A C atom (in C10H10Ni; bonded to H and 2 C, and to Si of the surface) of reacted NiCp2 (turned into C11H13Ni (with CH3 from the slab, on Si)) on (101) surface of α-cristobalite SiO2 bearing 2.4 trimethylsiloxy and 2.4 OH groups per square nanometer (at a coverage of 0.61/nm²) was studied in r²SCAN ΔSCF on r²SCAN+rVV10 geometries (remark: its lab check passed, but had no case like this; one of several forms of this termination; other products may be lower), where its core-level C 1s binding energy (from the vacuum level of the adsorbate-free surface, calibrated to one measured line) equals 288.52 eV.